Calculated properties

* SiSbSe<sub>3</sub>, neutral point defect V<sub>Sb</sub> in a sheet, 30-atom simulation cell: mBEEF (remark: doubtful) E<sub>vac</sub> − E<sub>F</sub> 6.0 eV
* tetragonal EuAu<sub>2</sub>Ge<sub>2</sub> in I4/mmm: r²SCAN magnetization M 1.4 Bohr magnetons per atom
* tetragonal ThIrSi<sub>3</sub>(100) in I4mm, 4.2 Å slab: PET-OMat-S (machine-learned potential) surface formation energy 1.4 J/m^2
* orthorhombic CsNa<sub>2</sub>H<sub>3</sub> in Immm: TPSS (remark: doubtful: it includes the strain energy of another functional's geometry) ΔE<sub>f</sub> -0.2 eV atom⁻¹
* monoclinic YScO<sub>4</sub>(010) in Cm, 8.9 Å slab: HISS electron affinity 1.1 eV
* Zr8N3O2 in C2/m, Sn substituting for Zr (next to 2 N and 2 O), 1 in 16: WC density of states within about 0.4 eV of the Fermi energy 0.481 states/eV per atom
* Ni3Si4 in R-3m, (11-20) surface, 9.0 Å film: PBEsol E<sub>vac</sub> − E<sub>F</sub> 5.0 eV
* orthorhombic NbW<sub>3</sub>Mo<sub>2</sub>(110) in Imma, 8.1 Å slab: HSE06 E<sub>vac</sub> − E<sub>F</sub> 4.0 eV
* orthorhombic Rh<sub>5</sub>Si<sub>2</sub>Ge in Pbam: r²SCAN volume per atom 14 Å³/atom
* tetragonal CdF<sub>2</sub> (cadmium fluoride) in P4<sub>2</sub>/mnm, (110) surface, 14.5 Å slab: r²SCAN surface formation energy 0.5 J/m^2
* tetragonal Sc<sub>2</sub>CoSi<sub>2</sub> in P4/mbm: HSEsol density of states within about 0.4 eV of the Fermi energy 0.458 states/eV per atom
* RuIrO4 in Cmmm, F substituting for O (next to 2 Ir and 1 Ru), 1 in 16: PBEsol density of states within about 0.4 eV of the Fermi energy 0.493 states/eV per atom
* tetragonal Co<sub>3</sub>Ni<sub>4</sub> in I4/mmm, point defect Ag<sub>Ni</sub> (site 2 of 2), dopant: Ag, 25%: r²SCAN cell length a 2.541 Å, c 25.18 Å, average nearest-neighbor distance at the 12-coordinate dopant site 2.689 Å, relative variation of the volume per atom 9.532 %
* tetragonal Mg<sub>2</sub>Sc<sub>2</sub>Au<sub>2</sub>AgZn in P-4m2, neutral point defect Au<sub>Zn</sub>, 32-atom supercell, referenced to the pure elements: PBEsol defect formation enthalpy ΔH<sub>f</sub> -0.8 eV
* monoclinic CuIrS<sub>2</sub>(100) in P2/m, 5.9 Å slab: HSE06 surface formation energy 0.9 J/m^2
* monoclinic ordered Ba<sub>0.25</sub>Sr<sub>0.25</sub>Ca<sub>0.5</sub>ZnSn in C2/m: PET-OMat-S (machine-learned potential) polycrystalline transverse sound velocity 2.267 km s⁻¹, θ<sub>D</sub> from elastic constants 247.0 K